{"compound": "BiGe4Te5", "space_group": "No. 71", "method": "r²SCAN+rVV10", "stiffness coefficient c11 [GPa]": 89.4, "stiffness coefficient c12 [GPa]": 3.5, "stiffness coefficient c13 [GPa]": 53.6, "stiffness coefficient c22 [GPa]": 143, "stiffness coefficient c23 [GPa]": 20.6, "stiffness coefficient c33 [GPa]": 75.8}
{"compound": "CeEuO2Br2", "space_group": "No. 99", "method": "r²SCAN+rVV10", "shortest Ce–O distance [Å]": 2.26, "shortest Eu–O distance [Å]": 2.39, "shortest Eu–Br distance [Å]": 3.16, "shortest Ce–Br distance [Å]": 3.26}